Computed values

DFT (PBEsol) run on MgLaScO4 [Aem2], on the lattice of MgLaLuO4 (remark: doubtful) finished: directionally averaged hole effective mass (harmonic mean) = 3.276 mₑ